alpha-GaN, vacancy-sulfur pair (Vac_N–S_N), charge +1, spin 1/2, about C1 symmetry, nucleus: S with 4 Ga at 2.26 to 2.34 Å, part of the defect, 3.61 Å from the atom with the most spin by PBEsol on HSE06 geometries => C_Q(³³S) -3.45 MHz, net spin within the atom's Voronoi cell 0.002 electrons
β-Ga2O3 [C2/m], S on O's site next to a vacancy of Ga, charge 0, spin 1/2, on the Ga site with 4 O at a mean 1.84 Å and the O site with 3 Ga at a mean 1.87 Å, about C1 symmetry, nucleus: S with 1 O at 1.60 Å and 1 Ga at 2.30 Å, part of the defect and with the most spin by DD-PBE0 on HSE06 geometries (remark: a lower, rearranged state exists; the sign means little, as η is near 1) => C_Q(³³S) -34.7 MHz